* Si(111) with every top Si atom bearing a single Cl, etch step (*Si)3SiCl + HF(g) → (*Si)2SiClF + *SiH (HF breaking the Si-Si back bond), 1.15 nm² cell: RPBE//r2SCAN+rVV10 (remark: not checked against measurements) adsorption energy before reaction (negative if bound) 0.01 eV
* Si0.5Ge0.5(100)-(2×1) slab with every dimer atom bonded to a single H, etch step (*Ge)2(*GeH)SiH + HF(g) → (*Ge)2SiHF + *GeH2 (HF breaking the Si-Ge dimer bond), at a site where one Si atom starts bonded to H at 1.49, Ge at 2.38, Ge at 2.39, Ge at 2.44 Å, 1.22 nm² cell: rev-vdW-DF2//r2SCAN+rVV10 (remark: not checked against measurements; one random arrangement of the alloy) adsorption energy before reaction (negative if bound) -0.18 eV, reaction energy (from the separated reactants to the product) -1.03 eV
* hydroxylated (101) surface of α-cristobalite SiO2, 4.9 OH nm⁻², all single silanols, reaction O-H* + GaMe3 → O-GaMe2* + CH4 (first ligand exchange), 1.63 nm² cell: ωB97M-V//r2SCAN+rVV10 with a CCSD(T) cluster correction (remark: not checked against measurements) adsorption energy before reaction (negative if bound) -0.80 eV, reaction energy (from the separated reactants to the separated products) -1.45 eV, reaction energy (from the separated reactants to the adsorbed products, before desorption) -1.66 eV, desorption energy of the gaseous product 0.21 eV
* HfF4(100), ligand transfer F* + AlCl(CH3)2 → CH3* + AlFCl(CH3), which hands CH3 to a top Hf atom (originally bonded to 6 F), 1.52 nm² cell: ωB97M-V//r2SCAN+rVV10 (remark: not checked against measurements) adsorption energy before reaction (negative if bound) -1.82 eV, reaction energy (from the separated reactants to the separated products) 0.31 eV, reaction energy (from the separated reactants to the adsorbed products, before desorption) -1.57 eV, desorption energy of the gaseous product 1.87 eV
* (0001) surface of β-Si3N4 with 6.0 NH2 nm⁻² and 6.0 NH nm⁻², etch step (*N)2(*NH)SiF + H2O(g) → (*N)2SiF(OH)···*NH2 (H2O adding across the Si-N back bond (to *NH)), 1.50 nm² cell: HSE06-D3(BJ)//r2SCAN+rVV10 (remark: not checked against measurements) adsorption energy before reaction (negative if bound) -0.41 eV, reaction energy (from the separated reactants to the product) 0.65 eV
* α-AlF3(01-12) with a single AlF3 ad-unit, ligand transfer F* + BCl3 → Cl* + BFCl2, which hands Cl to the added Al atom (originally bonded to 5 F), 1.92 nm² cell: rev-vdW-DF2//r2SCAN+rVV10 (remark: not checked against measurements) adsorption energy before reaction (negative if bound) -0.79 eV, reaction energy (from the separated reactants to the separated products) -0.24 eV, reaction energy (from the separated reactants to the adsorbed products, before desorption) -0.55 eV, desorption energy of the gaseous product 0.32 eV
* clean Cu(100), reaction SiMe3(NMe2) → SiMe3* + NMe2* (dissociative adsorption), 1.01 nm² cell: rev-vdW-DF2//r2SCAN+rVV10 (remark: not checked against measurements) adsorption energy before reaction (negative if bound) -0.76 eV, reaction energy (from the separated reactants to the product) -0.35 eV
* clean Si(001)-(2×1) with a subsurface Sb atom under the reaction site, reaction SiH2Cl2(g) → SiHCl2* + H* (dissociative adsorption) at the two atoms of one dimer (bare Si and bare Si), 2.36 nm² cell: HSE06-D3(BJ)//r2SCAN+rVV10 (remark: not checked against measurements; its electronic state is in doubt) adsorption energy before reaction (negative if bound) -0.57 eV, reaction energy (from the separated reactants to the product) -2.33 eV
* Ge(100)-(2×1), with one OH and one H on each dimer, and every OH on the same side of the row, reaction O-H* + AlCl3 → O-AlCl2* + HCl (first ligand exchange), 1.28 nm² cell: ωB97M-V//r2SCAN+rVV10 with a CCSD(T) cluster correction (remark: not checked against measurements) adsorption energy before reaction (negative if bound) -2.34 eV, reaction energy (from the separated reactants to the separated products) -1.32 eV, reaction energy (from the separated reactants to the adsorbed products, before desorption) -1.50 eV, desorption energy of the gaseous product 0.19 eV
* otherwise unpassivated AlAs(110) surface, reaction AsH3(g) + CH3* → AsH2* + CH4(g) (exchange with a surface group; the molecule's H atom bonds to the surface group's C atom, and the rest of the molecule stays on the surface) at a surface Al atom, a neighbouring As bears H, 1.36 nm² cell: r2SCAN+rVV10 (remark: not checked against measurements) adsorption energy before reaction (negative if bound) -0.93 eV, reaction energy (from the separated reactants to the separated products) -0.44 eV, reaction energy (from the separated reactants to the adsorbed products, before desorption) -0.71 eV, desorption energy of the gaseous product 0.27 eV
* 4H-SiC(0001), with one H on each top Si atom, reaction Si-H* + Hf(NMe2)4 → Si-Hf(NMe2)3* + HNMe2 (ligand exchange on a hydrogen-ended surface), 0.98 nm² cell: rev-vdW-DF2//r2SCAN+rVV10 (remark: not checked against measurements; on the hexagonally stacked one of this polytype's two terraces) adsorption energy before reaction (negative if bound) -0.56 eV, reaction energy (from the separated reactants to the separated products) 0.35 eV
* a-InGaZnO4 surface, no adsorbates, etch step CH3Cl(g) → CH3 (on 1 O) + Cl (on 2 Zn) (CH3Cl breaking its C-Cl bond), 1.16 nm² cell: RPBE//r2SCAN+rVV10 (remark: not checked against measurements; one patch of a glass that a learned potential made) adsorption energy before reaction (negative if bound) -0.30 eV, reaction energy (from the separated reactants to the product) -1.41 eV
* bare rutile SnO2(110), reaction HfCl4 → HfCl3* + Cl* (dissociative adsorption), 1.29 nm² cell: r2SCAN+rVV10 (remark: not checked against measurements; sensitive to the slab's thickness) adsorption energy before reaction (negative if bound) -3.27 eV, reaction energy (from the separated reactants to the product) -4.23 eV